Calculated properties

In2Al3P5 in R3m, (11-20) surface, 4.0 Å film
functional: DFT (PBEsol)
ionization energy: 5.77 eV

Cd2GeSe4 in I-42m, (101) surface, 10.5 Å film
functional: r2SCAN+rVV10
ionization energy: 6.08 eV

Hf2Ti2SnS10 in C2/m, sheet, 1 layer
functional: rev-vdW-DF2
ionization energy: 6.58 eV

orthorhombic Sr2CdPAs (100) in Cmc2_1, no. 36, film thickness 8.7 Å
functional: HISS+SOC
ionization energy: 4.01 eV

MgCd2S2Se in Imm2, (100) surface, 8.3 Å film
functional: mTASK
ionization energy: 6.36 eV

monoclinic CaScAuTe3 (calcium scandium gold telluride) in P2_1/m, no. 11, (001) surface, film thickness 9.6 Å
functional: HISS
ionization energy: 5.24 eV

monoclinic ordered Sn0.75Ge0.25SSe in Pm, no. 6, 2D sheet, 1L
functional: r2SCAN+D3(BJ)
ionization energy: 6.24 eV

rhombohedral BaGdO3 (barium gadolinium oxide) in R-3c, no. 167, (10-10) surface, film thickness 7.1 Å
functional: r2SCAN meta-GGA
ionization energy: 5.00 eV